r2SCAN+rVV10 run on SiO₂(101) surface (α-cristobalite) bearing 4.9 OH/nm² as single silanols, reaction O-Ni(iPr-amd)* + H2S → O-Ni(SH)* + HiPr-amd (co-reactant's ligand exchange; following O-H* + Ni(iPr-amd)2 → O-Ni(iPr-amd)* + HiPr-amd; the grafted Ni is bonded to one O and one OH of the surface; iPr-amd = N,N'-diisopropylacetamidinato), 1.63 nm² surface cell (remark: the reference surface isn't in its lowest form; the reference surface relaxed to a lower form) finished: Ni-S distance at the transition state (a bond that the reaction forms) = 2.19 Å, H-O distance at the transition state (a bond that the reaction forms) = 1.09 Å, H-N distance at the transition state (a bond that the reaction forms) = 1.54 Å, S-H distance at the transition state (a bond that the reaction breaks) = 1.80 Å, O-H distance at the transition state (a bond that the reaction breaks) = 1.09 Å, Ni-N distance at the transition state (a bond that the reaction breaks, shorter of two) = 1.90 Å